Simulation summary

Within PET-OMat-S (machine-learned potential), Ta2VN3 (P-62c) is found to have an elastic constant C44 of 168.1 GPa, a Poisson's ratio (Hill average) of 0.278, a longitudinal speed of sound in a polycrystal of 6.646 km/s, a transverse speed of sound in a polycrystal of 3.688 km/s and an elastic Debye temperature of 552.2 K.